Computed values

crystal; symmetry; functional; energy at which direct absorption first reaches 1 per micrometre [eV]; calculated offset of the absorption onset above the band gap [eV]; energy at which direct absorption first reaches 10 per micrometre [eV]; direct absorption coefficient at 589 nm [per μm]; ideal solar cell efficiency η (thickness L = 0.5 μm, direct absorption) [%]
AgCu4(AsO4)3; C2/c; r²SCAN shifted to the HSE06 gap; 3.41; 0.06; 3.55; 0.00; 1.7
ferric selenate (Fe2(SeO4)3); R-3; r²SCAN+U shifted to the HSE06 gap; 4.01; 0.05; 4.15; 0.00; 0.0
GdSbO4; P21/c; r²SCAN shifted to the HSE06 gap; 4.44; 0.18; 5.32; 0.00; 0.0
silver metaborate (AgBO2); I-42d; r²SCAN shifted to the HSE06 gap; 3.47; 0.58; 5.37; 0.00; 1.2